| Compound | Space group | Functional | Volume per atom [Å³ per atom] |
|---|---|---|---|
| Ca4Sr2OF10 | R-3m, no. 166 | DFT-r2SCAN | 14.3 |